r2SCAN meta-GGA gives LiDy2CuO2Se2 [P-4m2] a ΔHf of -2.45 eV/atom.

r2SCAN meta-GGA gives MgOsO4 [Cmmm] a ΔHf of -1.73 eV/atom.

r2SCAN meta-GGA gives CoNi5Pt6 [Cmmm] a ΔHf of -0.14 eV/atom.

r2SCAN meta-GGA gives La4IrGa12 [Im-3m] a ΔHf of -0.63 eV/atom.

r2SCAN+rVV10 predicts that K4Ce3ThSe8 [R-3m] has a ΔHf of -1.96 eV/atom.

r2SCAN+rVV10 predicts that KLiPb2Br6 [R3] has a ΔHf of -1.33 eV/atom.

r2SCAN meta-GGA predicts that Cu4Au5In [P4/mmm] has a ΔHf of -0.07 eV/atom.

r2SCAN meta-GGA gives LaPtGeSi2 [I4mm] a ΔHf of -0.84 eV/atom.